Formula & Symmetry & System & Theory & Result \\
\hline
aluminum & No. 225 & brittle cleavage along a (111) sheet of Cr solutes occupying Al lattice sites, Cr areal density 3.63 nm⁻², i.e. 1 per 4 in-plane primitive cells, uncharged cell, interlayer spacing 2.30 Å at the cut & r²SCAN & rigid separation energy (at a rigid opening of 2.2 Å) 1.796 J/m²; rigid separation energy (rigidly separated, far apart) 2.001 J/m² \\
copper & No. 225 & brittle cleavage along a (111) sheet of Cd solutes occupying Cu lattice sites, Cd areal density 4.52 nm⁻², i.e. 1 per 4 in-plane primitive cells, uncharged cell, interlayer spacing 2.06 Å at the cut & r²SCAN & rigid separation energy (at a rigid opening of 0.25 Å) 0.240 J/m²; rigid separation energy (at a rigid opening of 0.45 Å) 0.594 J/m²; rigid separation energy (at a rigid opening of 0.65 Å) 0.964 J/m²; rigid separation energy (at a rigid opening of 0.9 Å) 1.378 J/m²; rigid separation energy (at a rigid opening of 1.4 Å) 1.974 J/m²; rigid separation energy (at a rigid opening of 2.2 Å) 2.445 J/m² \\
cobalt & No. 194 & (0001) cleavage through a layer of interstitial H, H areal density 9.56 nm⁻², i.e. 1 per 2 in-plane primitive cells, uncharged cell, interlayer spacing 1.98 Å at the cut & PBEsol & rigid separation energy (at a rigid opening of 0.25 Å) 0.405 J/m²; rigid separation energy (at a rigid opening of 0.45 Å) 1.023 J/m²; rigid separation energy (at a rigid opening of 0.5 Å) 1.188 J/m²; rigid separation energy (at a rigid opening of 0.65 Å) 1.676 J/m²; rigid separation energy (at a rigid opening of 0.9 Å) 2.411 J/m²; rigid separation energy (at a rigid opening of 1.4 Å) 3.405 J/m² \\